Simulation summary

HISS predicts that an O vacancy defect complexed with a Zn vacancy defect in GaInO4Zn in #10 (ordered-cation cell, O site, neighbours 2 Ga + 2 Zn, d_avg = 1.99 Å, M = 0 μB (q = +2), M = 1 μB (q = +1), metastable at q = +1) (remark: one charge is never the lowest (negative U); from an extrapolated curve; such barriers missed their lab check, and real ones can be far lower) has a classical electron capture barrier at charge +2 from the configuration coordinate diagram of 0.16 eV, an E_b (Marcus), electron capture, q = +2 of 0.19 eV and a hole capture barrier from Marcus theory (initial charge state +1) of 0.91 eV.
HISS predicts that As on N's site in β-Si3N4 in P63/m (on the N site with 3 Si neighbours at a mean 1.74 Å, net spin 1 μB at charge -1 and 0 μB at charge -2, in a metastable form at charge -2) (remark: one charge is never the lowest (negative U); such barriers missed their lab check, and real ones can be far lower) has a classical electron capture barrier at charge -1 from the configuration coordinate diagram of 0.13 eV, an E_b (Marcus), electron capture, q = -1 of 0.13 eV and a hole capture barrier from Marcus theory (initial charge state -2) of 2.38 eV.
DD-r2SCAN predicts that a vanadium-on-Hf substitution in m-HfO2 (M_tot = 1 μ_B at q = 0, M_tot = 2 μ_B at q = -1) (remark: from an extrapolated curve; such barriers missed their lab check, and real ones can be far lower) has a classical electron capture barrier at charge 0 from the configuration coordinate diagram of 1.47 eV.
r2SCAN predicts that a F-on-C substitution complexed with a Si vacancy defect in 4H-CSi (hk configuration, C(h) and Si(k) sites, total magnetic moment 1 μ_B for q = 0 and 0 μ_B for q = -1) (remark: such barriers missed their lab check, and real ones can be far lower) has a classical electron capture barrier at charge 0 from the configuration coordinate diagram of 0.24 eV, an E_b (Marcus), electron capture, q = 0 of 0.30 eV and a hole capture barrier from Marcus theory (initial charge state -1) of 1.61 eV.
r2SCAN predicts that an As-on-Si substitution complexed with the H interstitial in low quartz (O2Si) (M_tot = 0 μ_B at q = +2, M_tot = 1 μ_B at q = +1) (remark: it has rearranged away from the named sites; one charge is never the lowest (negative U); the pair isn't bound at some charges; one vibration describes it poorly; such barriers missed their lab check, and real ones can be far lower) has a classical electron capture barrier at charge +2 from the configuration coordinate diagram of 1.91 eV, an E_b (Marcus), electron capture, q = +2 of 0.28 eV, a classical hole trapping barrier from configuration-coordinate potential energy curves, defect charge +1 before capture of 0.59 eV and a hole capture barrier from Marcus theory (initial charge state +1) of 0.10 eV.
HISS predicts that a lattice vacancy complexed with a lattice vacancy in Si (M_tot = 1 μ_B at q = -1, M_tot = 0 μ_B at q = -2) (remark: the spin is unsure; may be a broken-symmetry spin state; the carrier changes its orbital on the way; such barriers missed their lab check, and real ones can be far lower) has a classical electron capture barrier at charge -1 from the configuration coordinate diagram of 0.00 eV, an E_b (Marcus), electron capture, q = -1 of 0.00 eV and a hole capture barrier from Marcus theory (initial charge state -2) of 1.04 eV.
DD-r2SCAN gives Sb on N's site in wurtzite GaN in P63mc (net spin 1 μB at charge +1 and 0 μB at charge 0) (remark: from an extrapolated curve; such barriers missed their lab check, and real ones can be far lower) a classical hole trapping barrier from configuration-coordinate potential energy curves, defect charge 0 before capture of 0.30 eV.